Calculated properties

Mg3N2 (magnesium nitride) (R-3c) by PBEsol (remark: without LO-TO splitting) → highest Γ-point phonon frequency 549 cm^-1
CrAu5 intermetallic (P4/mmm) by AM05 (remark: not the ground state) → density of electronic states g(E) within roughly 0.2 eV on either side of the Fermi level 0.628 states/eV per atom, spin polarization P close to the Fermi level 38.51 %, largest single-site spin moment (m_max) 3.329 μB